Task: estimate the rev-vdW-DF2 result for the reaction Rh(CH2CHCCH2)(Cp)* → Rh(Cp)* + CH2CHCCH2* on Rh(111) (remark: this method missed its lab check).
Answer: activation barrier from the adsorbed reactant 0.11 eV

Q: What does rev-vdW-DF2 give for the splitting of surface-bound HCOOH into surface-bound CHOH and one O adatom on Ru(0001) with C6H5C2H5 preadsorbed at an areal density of 1.3 nm⁻² (1.59 nm² cell, PhEt: ethylbenzene) (remark: this method missed its lab check on clean surfaces' barriers)?
A: The activation barrier from the adsorbed reactant is 0.49 eV.

Q: What does rev-vdW-DF2 give for F atom transfer from adsorbed TiF2 to the Si-terminated C54-TiSi2(111) surface, leaving TiF* (remark: this method missed its lab check)?
A: The activation barrier from the adsorbed reactant is 0.35 eV.

Q: What does RPBE//rev-vdW-DF2 give for the reaction CCCHO* → HCO* + C2* on Mo(110)?
A: The activation barrier from the adsorbed reactant is 0.94 eV.

Q: What does RPBE//rev-vdW-DF2 give for *CH3CH2CH → *CH3CH2C + *H on theta-CuAl2(001) (Al-terminated) (remark: the surface itself rearranges)?
A: The activation barrier from the adsorbed reactant is 1.37 eV.

Task: estimate the RPBE//rev-vdW-DF2 result for the reaction Ti(CH3CH(CH3)O)N* → Ti(CH3CH(CH3)O)* + N* on N/Ti-terminated TiN(100).
Answer: activation barrier from the adsorbed reactant 3.12 eV

Q: What does r2SCAN+rVV10//rev-vdW-DF2 give for the elementary step AlH2(acac)* → AlH2* + acac* over the Ir(111) slab (acac: acetylacetonate) (remark: the same calculation in rev-vdW-DF2 missed its lab check; a bond is so stretched that an adsorbate may be little more than its pieces; the path may rise further; the barrier may be far too high, as the path may not begin at the reactant's lowest pose; only an estimate, as no saddle converged)?
A: The activation barrier from the adsorbed reactant is 3.96 eV.

Task: estimate the r2SCAN+rVV10//rev-vdW-DF2 result for dissociation of adsorbed Mo(OH)Cl4 into MoOCl4* and H* on Si-terminated t-MoSi2(112) (tetragonal) (remark: the same calculation in rev-vdW-DF2 missed its lab check).
Answer: activation barrier from the adsorbed reactant 1.47 eV